{"compound": "trigonal C2 Sn2 Ta3 Ti1", "space_group": "P3m1", "method": "DFT (PBEsol)", "bulk modulus B0 [GPa]": 136}
{"compound": "Mg2AsPSe6", "space_group": "R3", "method": "rVV10", "bulk modulus B0 [GPa]": 29}